DFT results

Crystal; Symmetry; System; Functional; Result
AlTa5; Cmmm; +0.75% uniaxial strain along [010]; r2SCAN-L; electronic density of states near the Fermi level (within about 0.2 eV) 0.991 states/eV per atom
Mo3SSe7V; Pm; -; TM; electronic density of states near the Fermi level (within about 0.4 eV) 0.313 states/eV per atom